Computed values

YSc3AlInN6 in No. 25 by RPBE (remark: doubtful: it includes the strain energy of another functional's geometry) -> E_mix (ref. YSc3In2N6 and YSc3Al2N6, both Pmm2) 40.97 meV/atom
(11-20)-oriented ordered PbS0.8Se0.2 surface in No. 166, 8.6 Å film by GGA-PBE -> CBM depth below vacuum 3.3 eV
ScGa2AlN4 in No. 111, C substituting for N, 6.25% C by GGA-PBEsol -> cell parameter a 4.590 angstrom, c lattice constant 4.528 angstrom, mean dopant-site bond length (CN = 4) 2.030 angstrom, ΔV/V (per-atom volumes) 0.761 %
BaCaHfTiO6 in No. 82 by r²SCAN (remark: doubtful: it includes the strain energy of another functional's geometry) -> E_mix (ref. BaCaTi2O6 and BaCaHf2O6, both I-42m) 5.916 meV/atom
YInScAlO6 in No. 146 by r²SCAN -> ΔEf -3.2 eV/atom
GaAlP2 in P3m1 by PET-OMat-S (machine-learned potential) -> ΔEf -0.5 eV/atom
SnSSe in No. 12 by HSE06@PBE -> calculated smallest direct gap 1.717 eV
(110)-oriented CoFe surface in No. 221, 3.9 Å film by GGA-PBEsol (remark: doubtful: the cells may differ in a second way, such as a distortion that only some of them made, so their differences needn't come from the stated change) -> WF 5.0 eV
GeC in No. 194, sheet, 4 layers by HSE06@PBE -> CBM depth below vacuum 4.1 eV
HfTaPtSe6 in No. 8, sheet, 2 layers by PBE+D3(BJ) -> calculated band gap 0.0 eV
Cd6S5Se in P3m1, neutral Cd vacancy (site 6 of 6), 36-atom cell, from the pure elements by GGA-PBE (remark: doubtful: it includes the strain energy of another functional's geometry) -> E_form 2.8 eV
(10-10)-oriented wurtzite CdSe surface in No. 186, 11.2 Å film by GGA-PBEsol -> CBM depth below vacuum 4.6 eV; vs experiment: CdSe (P63mc): electron affinity = 4.95 eV (approximate value)